DFT results

SCAN+rVV10 gives V2Re2Mo3 [C2/m, no. 12] a density of states within about 0.2 eV of the Fermi level of 0.554 states/eV per atom. r²SCAN+rVV10+SOC predicts that Pd6SbTe2 [I4mm, no. 107] has a density of states within about 0.2 eV of the Fermi level of 0.514 states/eV per atom. HLE17 gives Nb5Ni3 [P4/mmm] a density of states within about 0.2 eV of the Fermi level of 0.907 states/eV per atom. DFT-HSE06 gives SrCuSe2 [Cmcm, no. 63] (-2.4% biaxial strain in the (001) plane) a density of states within about 0.2 eV of the Fermi level of 0.090 states/eV per atom. DFT-r2SCAN gives Ca2HfTi3Ir4 [C222, no. 21] a density of states within about 0.2 eV of the Fermi level of 0.743 states/eV per atom. DFT-r2SCAN predicts that TaTiCo6 [Pmm2, no. 25] (+2% biaxial strain in the (001) plane, other dimensions held) (remark: doubtful) has a density of states within about 0.2 eV of the Fermi level of 0.779 states/eV per atom, a spin polarisation near the Fermi level of -51.41 %, a largest spin moment on one atom of 1.674 μB, an energy relative to the unstrained cell of 13.11 meV/atom and a mean in-plane stress, positive in tension of 8.412 GPa. DFT-PBEsol gives Pd3Se4 [C2/m, no. 12] (-1.5% uniaxial strain along [100], other dimensions held) a density of states within about 0.2 eV of the Fermi level of 0.441 states/eV per atom, an energy relative to the unstrained cell of 1.707 meV/atom and a uniaxial stress, positive in tension of -1.942 GPa. DFT (LDA) gives FeCo3Pd3 [Imm2, no. 44] (at 12 GPa) a density of states within about 0.2 eV of the Fermi level of 0.835 states/eV per atom, a spin polarisation near the Fermi level of -60.53 % and a largest spin moment on one atom of 2.758 μB.